DFT results

Task: estimate the ωB97M-V/C-PCM//B3LYP-D4 result for the reaction in water with H2O and Sn(OH)(CH3)2(OSn(OH)2(CH3)) as reactants and Sn(OH)2(CH3)2 and Sn(OH)3(CH3) as products (1 molar in pure water, molecules treated as undissociated, explicit solvent omitted) (remark: checked against only a few measurements).
Answer: ΔG_rxn at 25 °C -3.3 kJ/mol